DFT results

Dy₂NCl₃ (No. 60); r²SCAN; high-frequency dielectric constant ε∞ (r2SCAN): 4.09
zinc silicon nitride (No. 29); r²SCAN; high-frequency dielectric constant ε∞ (r2SCAN): 4.83
B3ON2F (Cc); r²SCAN; high-frequency dielectric constant ε∞ (r2SCAN): 2.88
BaSiF6 (R-3m); r²SCAN; high-frequency dielectric constant ε∞ (r2SCAN): 2.16